Simulation summary

At the r2SCAN + Kubo-Greenwood on PBEsol geometries level, randomly placed interstitial B atoms in Co (space group P63/mmc) (3.1 per 100 lattice sites, begun with parallel moments, atoms at rest, averaged over directions, two spin channels in parallel) (remark: not checked against measurements; spin mixing could raise it; functionals differ widely on it; this functional tends to overestimate metals' moments) shows a residual (zero-temperature) resistivity of 14.7 uOhm cm and a concentration-normalised residual resistivity of the defects of 4.7 μΩ cm per % of sites.
At the r2SCAN + Kubo-Greenwood on PBEsol geometries level, Zn randomly substituted for Ru in RuAl intermetallic (space group Pm-3m, #221) (6.1 per 100 lattice sites, or 12% of the Ru sites, atoms at rest, averaged over directions) shows a residual (zero-temperature) resistivity of 40.0 uOhm cm and a concentration-normalised residual resistivity of the defects of 6.5 μΩ cm per % of sites.
At the PBEsol + Kubo-Greenwood level, P randomly substituted for Al in Al3Sc intermetallic (space group Pm-3m, #221) (2.9 per 100 lattice sites, or 4% of the Al sites, atoms at rest, averaged over directions) shows a residual (zero-temperature) resistivity of 19.6 uOhm cm and a concentration-normalised residual resistivity of the defects of 6.8 μΩ cm per % of sites.
At the r2SCAN + Kubo-Greenwood on PBEsol geometries level, randomly placed Mg atoms on Al sites in Al (space group Fm-3m) (5.8 per 100 lattice sites, atoms at rest, averaged over directions) shows a residual (zero-temperature) resistivity of 2.4 uOhm cm and a concentration-normalised residual resistivity of the defects of 0.42 μΩ cm per % of sites.